Computed values

Formula	System	Functional	Remark	Result
alpha-cristobalite SiO2 (101) surface carrying 4.9 × 10¹⁴ single silanols/cm²	band of the bend of OH bonded to Hf and Si (one mode per cell) at the reacting site after the step O-HfBr3* + H2S → O-HfBr2(SH)* + HBr (earlier: HfBr4 binds at O-H and loses Br as HBr), supercell cross-section 1.6 nm²	rev-vdW-DF2	not checked against measurements; the product may have lower forms	infrared intensity (per cell, field normal to the surface) 120 km/mol
otherwise H-saturated Si(110) surface	band of the Si-H stretch of SiH bonded to three Si (2 modes per cell) beside the reacting site before the step SiH2Cl2(g) → SiH2Cl* + Cl* (at two bonded surface atoms (bare Ge and bare Ge)), supercell cross-section 1.3 nm²	DFT (PBEsol)	not checked against measurements; rough, from few k-points	infrared intensity (per cell, summed over both in-plane directions) 150 km/mol
β-Si3N4(0001) with 6.0 NH2 and 6.0 NH per nm²	band of the bend of NH bonded to two Si (mixed with the torsion of NH2 bonded to Si; the lower in wavenumber of 2 such; one mode per cell) at the reacting site before the step N-H* + N-HfCl3* → (N)2HfCl2* + HCl (earlier: HfCl4 binds at N-H and loses Cl as HCl), 1.5 nm² cell	DFT (PBEsol)	not checked against measurements	infrared intensity (per cell, field normal to the surface) 0.0 km/mol
amorphous InGaZnO4 with 6.9 OH/nm²	band of the bend of OH bonded to two Ga (one mode per cell) at the reacting site after the step O-GaMe2* + H2O → O-GaMe(OH)* + CH4 (earlier: GaMe3 binds at O-H and loses Me as CH4), supercell cross-section 1.2 nm²	rev-vdW-DF2	not checked against measurements; one small patch, and a learned potential made the glass; the product may have lower forms	infrared intensity (per cell, field normal to the surface) 25 km/mol
hydroxylated monoclinic HfO2(-111), with 2.3 terminal OH and 2.3 bridging OH per nm²	band of the W-O stretch of O bonded to three Hf and W (mixed with the symmetric Hf-O stretch of O bonded to three Hf and W; one mode per cell) at the reacting site after the step O-H* + WF6 → O-WF5* + HF, 1.3 nm² cell	r2SCAN+rVV10	not checked against measurements; other bonds also changed, which the equation doesn't show; the product may have lower forms	infrared intensity (per cell, field normal to the surface) 110 km/mol